Calculated properties

Compound & Case & Functional & Remark & Energy difference from the wurtzite phase, E − E$_{wurtzite}$ [meV per formula unit] \\
\hline
B1-phase ZnO with Na occupying 8.33% and Sc occupying 8.33% of cation sites & relaxed lattice parameters and positions (zero stress), one Zn$_{40}$Na$_{4}$Sc$_{4}$O$_{48}$ SQS, no configurational averaging & r2SCAN & the same calculation in r2SCAN+rVV10 missed its lab check & 75.5 \\
(Na, Y) co-doped layered hexagonal ZnO with 4.17% Na and 4.17% Y on the cation sites, layers held flat & relaxed lattice parameters and positions (zero stress), one Zn$_{44}$Na$_{2}$Y$_{2}$O$_{48}$ SQS, no configurational averaging & r2SCAN & not checked against measurements & 95.2 \\
B1-phase GaN with Be occupying 16.7% and Ge occupying 16.7% of cation sites & relaxed lattice parameters and positions (zero stress), one Ga$_{32}$Be$_{8}$Ge$_{8}$N$_{48}$ SQS, no configurational averaging & LDA & the same calculation in r2SCAN+rVV10 missed its lab check & 837.9 \\
layered hexagonal Zn$_{0.67}$Mg$_{0.33}$O, held flat, with Al substituted on 4.17% of cation sites and 2.08% of cation sites left vacant for charge compensation & relaxed lattice parameters and positions (zero stress), one Zn$_{29}$Mg$_{16}$Al$_{2}$O$_{48}$ SQS, no configurational averaging & LDA & not checked against measurements & 30.4 \\
rock-salt ZnO with 8.33% Al substitution and 4.17% compensating cation vacancies (both per cation site) & relaxed lattice parameters and positions (zero stress), one Zn$_{42}$Al$_{4}$O$_{48}$ SQS, no configurational averaging & PBEsol & the same calculation in r2SCAN+rVV10 missed its lab check & 156.6 \\
(Be, Ge) co-doped layered hexagonal AlN with 4.17% Be and 4.17% Ge on the cation sites, layers held flat & relaxed lattice parameters and positions (zero stress), one Al$_{44}$Be$_{2}$Ge$_{2}$N$_{48}$ SQS, no configurational averaging & r²SCAN+rVV10 & not checked against measurements & 246.4 \\
(Be, Ge) co-doped layered hexagonal GaN with 25% Be and 25% Ge on the cation sites, layers held flat & relaxed lattice parameters and positions (zero stress), one Ga$_{24}$Be$_{12}$Ge$_{12}$N$_{48}$ SQS, no configurational averaging & LDA & not checked against measurements & 454.8 \\
strontium and hafnium co-doped zinc blende GaN, 12.5 at.% Sr and 12.5 at.% Hf on the cation sublattice & relaxed lattice parameters and positions (zero stress), one Ga$_{36}$Sr$_{6}$Hf$_{6}$N$_{48}$ SQS, no configurational averaging & PBEsol & not checked against measurements; sensitive to the k-mesh or electronic state & 36.0 \\
As-substituted zinc blende AlN (4.17% of anion sites) & relaxed lattice, Al$_{48}$N$_{46}$As$_{2}$ simulation cell & LDA & not checked against measurements & 52.0 \\
(Zn, W) co-doped layered hexagonal GaN with 12.5% Zn and 4.17% W on the cation sites, layers held flat & relaxed lattice parameters and positions (zero stress), one Ga$_{40}$Zn$_{6}$W$_{2}$N$_{48}$ SQS, no configurational averaging & HSE06 on r²SCAN+rVV10 geometries & not checked against measurements & 370.2 \\
zinc blende Al0.75Sc0.25N with Si on 4.17% of the cation sites and C on 4.17% of the anion sites & stress-free, one quasi-random Al34Sc12Si2C2N46 cell & PBEsol & not checked against measurements & 88.9 \\
B1-phase AlN with In occupying 16.7% and Y occupying 16.7% of cation sites & relaxed lattice parameters and positions (zero stress), one Al$_{32}$In$_{8}$Y$_{8}$N$_{48}$ SQS, no configurational averaging & r²SCAN+rVV10 & this method missed its lab check & 377.4 \\
beryllium and tin co-doped zinc blende AlN, 25 at.% Be and 25 at.% Sn on the cation sublattice & relaxed lattice parameters and positions (zero stress), one Al$_{24}$Be$_{12}$Sn$_{12}$N$_{48}$ SQS, no configurational averaging & PBEsol & not checked against measurements & 25.2 \\
zb-ZnS:Mg with Mg on 4.17% of cation sites & relaxed lattice parameters and positions (zero stress), one Zn$_{46}$Mg$_{2}$S$_{48}$ SQS, no configurational averaging & r²SCAN+rVV10 & not checked against measurements & -5.0 \\
rock salt Zn0.67Mg0.33O with Se on 2.08% of the anion sites & relaxed lattice parameters and positions (zero stress), one Zn$_{32}$Mg$_{16}$O$_{47}$Se SQS, no configurational averaging & HSE06 on r²SCAN+rVV10 geometries & the same calculation in r2SCAN+rVV10 missed its lab check & 152.2 \\
(Sr, Si) co-doped layered hexagonal GaN with 8.33% Sr and 8.33% Si on the cation sites, layers held flat & relaxed lattice parameters and positions (zero stress), one Ga$_{40}$Sr$_{4}$Si$_{4}$N$_{48}$ SQS, no configurational averaging & HSE06 on r²SCAN+rVV10 geometries & not checked against measurements & 462.1 \\
rock-salt ZnO with 4.17% La substitution and 2.08% compensating cation vacancies (both per cation site) & relaxed lattice parameters and positions (zero stress), one Zn$_{45}$La$_{2}$O$_{48}$ SQS, no configurational averaging & LDA & the same calculation in r2SCAN+rVV10 missed its lab check & 198.5 \\
zinc blende ZnO with Na on 4.17% of the cation sites and Ga on 4.17% of the cation sites & stress-free, one quasi-random Zn44Na2Ga2O48 cell & r²SCAN+rVV10 & not checked against measurements & 27.8 \\